1. WZ Al0.67Sc0.33N(0001) between B-terminated TiB2(0001) plates with no voltage across them, 8 cation planes thick, ordered alloy with zigzag chains of the rarer cation, AlB2-type TiB2 strained to fit the film, abrupt single-domain model: PBEsol in Quantum ESPRESSO on r²SCAN+rVV10 geometries (remark: not checked against measurements; the electrode is strained by up to 6.8%; an electrode reconstructed) normal component of the electric field within the film (negative if directed against the polarisation) 7.4 MV/cm
2. wurtzite GaN co-doped with Mg (16.7% of cation sites) and Zr (16.7% of cation sites), (0001) film at -2% biaxial strain, one quasi-random Ga32Mg8Zr8N48 cell, single domain: DFT (LDA) (remark: not checked against measurements) elastic constant C11 298 GPa, elastic constant C12 152 GPa, elastic constant C13 122 GPa, elastic constant C33 287 GPa, elastic constant C44 66 GPa
3. interstitial Be in amorphous TaN, relaxed from the largest voids, mean over sites: RPBE on r²SCAN geometries (remark: not checked against measurements; a learned potential made the glass) E_sol (ref. bulk Be) -0.26 eV
4. clean (100)-oriented TiN surface, bis(ethylcyclopentadienyl)ruthenium adsorbed on a full inhibitor layer of 1,3-dimethylimidazol-2-ylidene (bound by IMe → C5H7N2* + ½ H2; 3.4 per nm²), less one molecule per cell,, 1.78 nm² cell: rev-vdW-DF2//r²SCAN+rVV10 (remark: not checked against measurements) molecular adsorption energy (negative if bound) -0.80 eV
5. (2×1)-reconstructed Si(100) surface with each dimer atom capped by a single Cl, etch step (*O)(*Si)(*SiCl)SiCl + HCl(g) → (*Si)(*SiCl)SiCl2···*OH (HCl adding across the Si-O back bond; O inserted in one of its back bonds), 1.18 nm² cell: HSE06-D3(BJ)//r²SCAN+rVV10 with a CCSD(T) cluster correction (remark: not checked against measurements) reactant adsorption energy (negative if bound) -0.14 eV, E_rxn (product minus isolated reactants) 1.28 eV
6. monoclinic HfO2(-111) hydroxylated to 2.3 bridged and 2.3 terminal OH groups/nm², C atom (in C3H8HfN; bonded to 3 H and N) of the adsorbed product of the step O-H* + (O)2Hf(NEtMe)2* → (O)3Hf(NEtMe)* + HNEtMe (earlier: Hf(NEtMe)4 binds at O-H and loses NEtMe as HNEtMe, then the grafted group loses NEtMe as HNEtMe to another O-H), coverage 0.76 per nm²: r²SCAN ΔSCF on r²SCAN+rVV10 geometries (remark: its lab check passed, but had no case like this; the product may have lower forms) EB(C 1s) (adsorbate-free surface E_vac = 0, calibrated to one experimental line) 290.78 eV
7. InGaZnO4 (amorphous, low density, 5.53 g/cm³), O atom (bonded to 2 In and 1 Ga at 1.85 to 2.06 Å), defect-free, quenched sample 5: r²SCAN with semicore states (remark: such values missed their lab check; a learned potential made the glass) electric quadrupole coupling constant C_Q of the O-17 nucleus 4.19 MHz
8. cleavage of the Si–H bond in the SiH2(SiH3)–H cluster model of silicon by F⁻ in aqueous solution, 3 further explicit waters, etchant at 1 mol/L, associative path: ωB97M-V/SMD//B3LYP-D4 (remark: this method missed its lab check) gas-phase electronic contribution to the activation free energy at 25 °C 7.6 kJ/mol, implicit solvation contribution to the free energy barrier at 25 °C 56.8 kJ/mol, zero-point vibrational energy (ZPVE) contribution to the Gibbs energy of activation at 25 °C 0.5 kJ/mol, ΔH‡_thermal (25 °C, excl. ZPE) -1.6 kJ/mol, activation entropy term −TΔS‡ at 25 °C 50.8 kJ/mol